First-principles data

At the r2SCAN+rVV10 level, Ca/Hf co-substituted wurtzite AlN with cation-site fractions of 16.7% Ca and 16.7% Hf (stress-free, Al32Ca8Hf8N48 SQS supercell, one configuration) shows an ECN(Al) of 3.9, an average bond length of Al of 1.910 Å, an ECN(Ca) of 4.0, an average bond length of Ca of 2.279 Å, an ECN(Hf) of 4.0 and an average bond length of Hf of 2.047 Å.

At the r2SCAN+rVV10 level, wurtzite-type AlN with scandium substituted on 8.33% of the cation sites ((0001) film, +2% biaxial strain, one Al44Sc4N48 SQS) shows an ECN(Al) of 4.0, an average bond length of Al of 1.912 Å, an ECN(Sc) of 4.0, an average bond length of Sc of 2.079 Å, an ECN(N) of 3.9 and an average bond length of N of 1.920 Å.